| Formula | Space group | Case | Theory | Remark | Result |
|---|---|---|---|---|---|
| akimotoite (MgSiO3) | R-3 | As substituting for Si, 1 in 8 | r²SCAN | - | lattice constant a 4.787 Å; lattice constant c 13.60 Å; mean distance from the doped site to its 6 nearest neighbours 1.965 Å; change in volume per atom 2.649 % |
| LiNbO3-type magnesium titanate | - | Ir_Ti defect, doped with 12.5% iridium | HSE | - | lattice constant a 5.066 Å; lattice constant c 13.70 Å; mean distance from the doped site to its 3 nearest neighbours 1.988 Å; change in volume per atom 0.278 % |
| Y5C | R-3m | N substituting for C, 1 in 4 | r²SCAN | - | lattice constant a 3.582 Å; lattice constant c 45.30 Å; mean distance from the doped site to its 6 nearest neighbours 2.458 Å; change in volume per atom -1.457 % |
| HfGe3O8 | C2/m, No. 12 | - | r²SCAN | - | lattice constant a 8.966 Å; lattice constant b 5.973 Å; lattice constant c 4.525 Å |
| In3GaAl2As6 (indium gallium aluminum arsenide) | Pm, No. 6 | - | r²SCAN | - | lattice constant a 7.221 Å; lattice constant b 4.159 Å; lattice constant c 10.18 Å |
| V2W7 intermetallic | P-3m1, No. 164 | Mo_W defect (next to 1 V and 7 W), 1 out of 28 | r²SCAN | - | lattice constant a 4.421 Å; lattice constant c 8.130 Å; mean distance from the doped site to its 8 nearest neighbours 2.707 Å; change in volume per atom -0.064 % |
| MgPbSn2Te4 (magnesium lead tin telluride) | P2/m, No. 10 | Al_Sn defect (site 1 of 2), 1 out of 8 | r²SCAN | - | lattice constant a 7.705 Å; lattice constant b 4.455 Å; lattice constant c 7.726 Å; change in volume per atom -1.345 % |
| In6P4AsSb | P3m1, No. 156 | - | r²SCAN | - | lattice constant a 4.263 Å; lattice constant c 21.11 Å |
| In2SnTeO8 | Cmmm | Bi substituting for Sn, 1 in 4 | r²SCAN | - | lattice constant a 6.685 Å; lattice constant b 6.959 Å; lattice constant c 6.488 Å; mean distance from the doped site to its 6 nearest neighbours 2.204 Å; change in volume per atom 1.499 % |
| AuTeSe | P2/c, No. 13 | - | r²SCAN | - | lattice constant a 8.576 Å; lattice constant b 4.432 Å; lattice constant c 9.857 Å |
| β-tungsten | - | La_W defect (12-fold site), doped with 6.25% lanthanum | r²SCAN | - | lattice constant a 5.125 Å; mean distance from the doped site to its 12 nearest neighbours 2.969 Å; change in volume per atom 4.314 % |
| CV2 | P-3m1, No. 164 | Ru_V defect, 1 out of 18 | r²SCAN | - | lattice constant a 2.886 Å; lattice constant c 4.483 Å; mean distance from the doped site to its 3 nearest neighbours 2.070 Å; change in volume per atom 0.207 % |
| LaHfNO2 | I212121 | - | r²SCAN | - | lattice constant a 5.856 Å; lattice constant b 5.864 Å; lattice constant c 8.103 Å |
| TiTa3Co7Cu intermetallic | P3m1, No. 156 | - | r²SCAN | doubtful | lattice constant a 4.735 Å; lattice constant c 7.926 Å |
| Mg4Pt2InAl | P-6m2 | - | r²SCAN | - | lattice constant a 4.513 Å; lattice constant c 8.476 Å; density 6.987 g/cm³; mean distance to the nearest neighbour 2.698 Å; shortest distance between two atoms 2.606 Å |
| Ti2GeO6 | P42/mnm | - | r²SCAN | - | lattice constant a 4.534 Å; lattice constant c 8.806 Å |